Calculated properties

Within rev-vdW-DF2, atomic H adsorbed on Ru(0001) precovered with 3.9 C2H5 per nm² (1.02 nm² cell) is found to have a shortest bond from adsorbate H to surface Ru of 1.88 Å.